DFT results

Formula, Symmetry, Case, Method, Result
thortveitite-type Mg2As2O7, C2/m, "+1.6% uniaxial strain along [100], other dimensions held", DFT (PBEsol), mean distance to the nearest neighbour 1.770 Å; shortest distance from Mg to its first shell of neighbours 2.064 Å; longest distance from Mg to its first shell of neighbours 2.197 Å
tetragonal CuInSe2, I-42d, on the lattice of CuGaSe2, DFT (r2SCAN), mean distance to the nearest neighbour 2.372 Å; mean distance from the In site to its 4 nearest neighbours 2.534 Å
monoclinic CuInW2O8, C2/c, "+1% biaxial strain in the (001) plane, other dimensions held", DFT (PBEsol), mean distance to the nearest neighbour 1.902 Å; shortest distance from Cu to its first shell of neighbours 2.048 Å; longest distance from Cu to its first shell of neighbours 2.407 Å
BiInSTe2, -, atomically thin sheet, DFT (PBE), mean distance to the nearest neighbour 2.900 Å; height between the outermost atoms 6.956 Å; lattice constant a 4.260 Å; mean distance from the In site to its 6 nearest neighbours 3.025 Å